Simulation summary

r2SCAN run on Al5Ca2Ga3 (P-4m2, #115) finished: interband ε2 (0.5 eV) = 27, interband ε2 (0.75 eV) = 16, interband ε2 (1 eV) = 15, interband ε2 (1.25 eV) = 24, interband ε2 (1.5 eV) = 25, interband ε2 (2 eV) = 34
r2SCAN run on CaRh6Sb3As (P-6m2) finished: interband ε2 (0.5 eV) = 31, interband ε2 (0.75 eV) = 25, interband ε2 (1 eV) = 21, interband ε2 (1.25 eV) = 25, interband ε2 (1.5 eV) = 21, interband ε2 (2 eV) = 20